Calculated properties

GAM predicts that a neutral W-on-Co antisite in Sr2CoWO6 (space group P21/c) (40-atom cell, from the pure elements) (remark: doubtful: it includes the strain energy of another functional's geometry) has a formation energy of 0.3 eV. PET-OMat-S (machine-learned potential) predicts that a neutral Al vacancy in In3Al2N5 (space group Imm2) (relative to the pure elements, supercell of 30 atoms) has a formation energy of 8.6 eV. DFT-r2SCAN predicts that the neutral Ni self-interstitial in PdNiIn2Bi (space group P3m1) (relative to the pure elements, supercell of 30 atoms) has a formation energy of 0.7 eV. DFT-PBEsol predicts that neutral antisite Au on the Pd sublattice in YPdAuIn (space group F-43m) (relative to the pure elements, supercell of 32 atoms) has a formation energy of 0.2 eV. r2SCAN+rVV10 gives a neutral Co vacancy in BaCoO2 (space group P3121) (relative to the pure elements, supercell of 36 atoms) (remark: doubtful: it includes the strain energy of another functional's geometry) a formation energy of 0.2 eV. DFT-PBEsol predicts that a neutral Ga vacancy (6-fold site) in Ni6ZnGa8 (space group R-3) (relative to the pure elements, supercell of 30 atoms) has a formation energy of 2.3 eV. DFT-PBEsol gives a neutral Mo vacancy (8-fold site) in TiMo (space group Pmmn) (supercell of 32 atoms, under titanium-rich conditions) a formation energy of 2.5 eV. DFT-HSE06 gives neutral antisite Sn on the Se sublattice (site 4 of 4) in Sn3PtS4Se4 (space group P3m1) (relative to the pure elements, supercell of 48 atoms) (remark: doubtful: it includes the strain energy of another functional's geometry) a formation energy of 1.7 eV.